Calculated properties

At the OFR2 level, V2CrRh5 (Amm2) (Amm2 order with 100% unlike pairs) (remark: not the ground state) shows a D(E) averaged from about 0.4 eV below to about 0.4 eV above EF of 0.846 states/eV per atom, a spin polarization around the Fermi energy of -5.92 % and a largest atomic spin magnetic moment of 2.366 μ_B.
At the LDA level, MoTe2 (P21/m) (at 2 GPa) shows a D(E) averaged from about 0.4 eV below to about 0.4 eV above EF of 0.392 states/eV per atom.
According to PBEsol, orthorhombic AlPtO4 (Pmmm, No. 47) has a D(E) averaged from about 0.4 eV below to about 0.4 eV above EF of 0.506 states/eV per atom and a relative energy E_rel (reference: I41md ordering) of 122.3 meV atom⁻¹.
According to r²SCAN, tetragonal Fe12Pt3Co (P4/mmm, No. 123) has a D(E) averaged from about 0.4 eV below to about 0.4 eV above EF of 0.522 states/eV per atom, a spin polarization around the Fermi energy of -56.49 % and a largest atomic spin magnetic moment of 3.016 μ_B.
At the GAM level, tetragonal ZnLi3Co8Ge4 (I4/mmm, No. 139) shows a D(E) averaged from about 0.4 eV below to about 0.4 eV above EF of 0.765 states/eV per atom.
At the LDA level, tetragonal Ag2Au8VNb (P4/mmm, No. 123) shows a D(E) averaged from about 0.4 eV below to about 0.4 eV above EF of 0.531 states/eV per atom.
According to HISS, Fe4PdPtB4 (P4/m) (no spin) has a D(E) averaged from about 0.4 eV below to about 0.4 eV above EF of 0.290 states/eV per atom.
At the LDA level, PtSiGe (Imma) shows a D(E) averaged from about 0.4 eV below to about 0.4 eV above EF of 0.342 states/eV per atom.